crystal, symmetry, system, method, result
RbInO2, "R3m, No. 160", -, HSE06, computed band gap 3.7 eV
MgZnSSe, "Cc, No. 9", -, PET-OMAD-S (machine-learned potential), atomic volume 22 Å³/atom
PtRh2Cd, "Cmmm, No. 65", same cell size and shape as PtRh2Zn, PBEsol, density of electronic states g(E) within roughly 0.2 eV on either side of the Fermi level 0.899 states/eV per atom; mean Fermi velocity ⟨vF⟩ 4.331 10⁵ m/s
Au3Ag2, C2/m, at 2 GPa, r²SCAN-L, density of electronic states g(E) within roughly 0.2 eV on either side of the Fermi level 0.256 states/eV per atom
K3Ag3Sb2, "R-3m, No. 166", -, OFR2, CBM effective mass 0.26 m_e
SrPb2O2Br2, "C2/m, No. 12", same cell size and shape as SrPb2O2Cl2, CAM-B3LYP, computed lowest direct bandgap 6.090 eV
MgNbCu4, "F-43m, No. 216", same cell size and shape as MgZrCu4, r2SCAN, density of electronic states g(E) within roughly 0.2 eV on either side of the Fermi level 0.779 states/eV per atom; intraband plasma frequency ωp (isotropic average) 3.292 eV; direction-averaged ρλ 14.01 10⁻¹⁶ Ω m²
Sn2GePb5, "R3m, No. 160", -, rev-vdW-DF2, formation energy per atom 0.2 eV/atom